According to r²SCAN+D3(BJ), a 2D sheet of monoclinic F2MnS6 in C2/m (1L nanosheet) (remark: not the ground state) has a cleavage energy Ecl of 0.41 J m-2.
According to PET-MAD-S 1.6+D3(BJ) (machine-learned potential), a 2D sheet of monoclinic Hf3S5Se3Ti in Cm (2 layers thick) has a cleavage energy Ecl of 0.38 J m-2.